{"formula": "cerium-doped HfO2 in the polar Pca2_1 phase, Ce on 12.5% of cation sites", "case": "(001) film, +2% biaxial strain, Hf28Ce4O64 SQS cell, single domain, axis 1 = long axis, axis 3 ∥ P (fluorite reference)", "xc": "LDA", "remark": "not checked against measurements", "effective d33 of a film clamped by its substrate, along the film normal [pm/V]": -6.44}